[r2SCAN meta-GGA] a-InGaZnO4 (cooling rate 3 K/ps), O atom (bonded to 1 In, 1 Ga and 2 Zn; 3.84 Å from the defect) at an O vacancy holding two H (charge 0; as two H on metals; the missing O was bonded to 3 Ga; nearest metals Ga at 1.6 Å, Ga at 2.1 Å, Ga at 2.8 Å, Ga at 2.9 Å and Zn at 3.3 Å) (remark: not checked against measurements; a learned potential made the glass; includes a lasting rearrangement of the glass; with the core hole its sign may differ): initial-state O 1s binding-energy shift (relative to its element's mean in the defect-free film) = 0.36 eV, initial-state O 1s binding-energy shift (relative to the same atom without the defect) = 0.10 eV